Computed values

GGA-PBEsol gives LiLaSbAs (P4/nmm) a 300 K nanowire resistivity for a square cross section 8 nm on a side of 51.2 μΩ·cm. GGA-PBEsol gives LiMgPt2 (P-6m2) a 300 K nanowire resistivity for a square cross section 8 nm on a side of 10.9 μΩ·cm. GGA-PBEsol predicts that YAl$_{2}$Si$_{2}$ (P$\bar{3}$m1) has a 300 K nanowire resistivity for a square cross section 8 nm on a side of 19.6 μΩ·cm. GGA-PBEsol predicts that Hf2CP (P63/mmc) has a 300 K nanowire resistivity for a square cross section 8 nm on a side of 30.4 μΩ·cm. GGA-PBEsol gives TiBeSi (P6$_{3}$/mmc) a 300 K nanowire resistivity for a square cross section 8 nm on a side of 26.3 μΩ·cm. GGA-PBEsol gives RbKCu4Si2 (P-6m2) a 300 K nanowire resistivity for a square cross section 8 nm on a side of 19.8 μΩ·cm. GGA-PBEsol gives Ca$_{2}$CuZn (P6$_{3}$/mmc) a 300 K nanowire resistivity for a square cross section 8 nm on a side of 22.7 μΩ·cm. GGA-PBEsol gives LiBaAuBiP (P4/nmm) a 300 K nanowire resistivity for a square cross section 8 nm on a side of 47.7 μΩ·cm. GGA-PBEsol gives Ni$_{2}$GaSi$_{3}$ (P$\bar{4}$m2) a 300 K nanowire resistivity for a square cross section 8 nm on a side of 19.8 μΩ·cm. GGA-PBEsol gives LiLaSnGe (Cmcm) a 300 K nanowire resistivity for a square cross section 8 nm on a side of 40.4 μΩ·cm. GGA-PBEsol gives KBaSb$_{2}$O$_{6}$ (Fm$\bar{3}$m) a 300 K nanowire resistivity for a square cross section 8 nm on a side of 77.7 μΩ·cm. GGA-PBEsol predicts that LiCu$_{2}$S$_{2}$ (P$\bar{4}$m2) has a 300 K nanowire resistivity for a square cross section 8 nm on a side of 41.1 μΩ·cm. GGA-PBEsol predicts that YMgHg$_{2}$ (Fm$\bar{3}$m) has a 300 K nanowire resistivity for a square cross section 8 nm on a side of 21.6 μΩ·cm. GGA-PBEsol predicts that Ir$_{2}$ZnGa (Fm$\bar{3}$m) has a 300 K nanowire resistivity for a square cross section 8 nm on a side of 15.0 μΩ·cm. GGA-PBEsol predicts that LaRuSiH (P4/nmm) has a 300 K nanowire resistivity for a square cross section 8 nm on a side of 81.7 μΩ·cm. GGA-PBEsol gives YZn$_{2}$Al (Fm$\bar{3}$m) a 300 K nanowire resistivity for a square cross section 8 nm on a side of 44.6 μΩ·cm.